Compound	Case	Method	Remark	Ground-state Bader charge of F [e]	Bader charge on F in the core-hole state, including the charge of the hole [e]	Bader electrons gained by the adsorbate upon core-hole creation (overestimates the charge transfer)	Difference between the highest and lowest initial-state F 1s shifts of like atoms [eV]
GaN(0001) with 0.75 ML OH and 0.25 ML H$_{2}$O together capping every top Ga atom	F atom (in F6Mo; bonded to Mo; accepting an H bond from O; one of 4 alike) of reacted MoF6 (turned into F6MoO (with O from the slab, on Ga)), surface coverage 0.95 nm⁻²	r2SCAN on r2SCAN+rVV10 geometries	the slab has an unscreened polarization field; the surface is metastable, as it has a lower form; other products may be lower	-0.61	0.03	0.24	0.31